DFT results

[r2SCAN on HSE06 geometries] wurtzite gallium(III) nitride, N interstitial paired with Ge on the Ga site, charge +1, spin 1/2, about C1 symmetry, nucleus: N with 1 N at 1.33 Å, 1 Ge at 1.80 Å and 1 Ga at 1.91 Å, part of the defect, 1.33 Å from the atom with the most spin: ¹⁴N nuclear quadrupole coupling constant = -4.42 MHz, net spin within the atom's Voronoi cell = 0.279 electrons
[r2SCAN on HSE06 geometries] zincblende gallium(III) phosphide, O on the P site paired with N on the P site, charge 0, spin 1/2, about Cs symmetry, nucleus: N with 4 Ga at 2.02 to 2.05 Å, part of the defect, 2.05 Å from the atom with the most spin: ¹⁴N nuclear quadrupole coupling constant = -0.35 MHz, net spin within the atom's Voronoi cell = 0.080 electrons
[r2SCAN on HSE06 geometries] wurtzite aluminum nitride (No. 186), Ca on the Al site paired with Ca on the Al site, charge 0, spin 1, about C1 symmetry, nucleus: N with 3 Al at 1.90 to 1.95 Å and 1 Ca at 2.19 Å, 3.4 Å from the atom with the most spin: ¹⁴N nuclear quadrupole coupling constant = 4.29 MHz, net spin within the atom's Voronoi cell = 0.668 electrons
[HSE06] BN (F-43m), Si on B's site next to a vacancy of N, charge -1, spin 1/2, about C1 symmetry, nucleus: N with 4 B at 1.55 to 1.58 Å, 1.55 Å from the atom with the most spin (remark: the sign means little, as η is near 1): ¹⁴N nuclear quadrupole coupling constant = -0.29 MHz, η = 0.97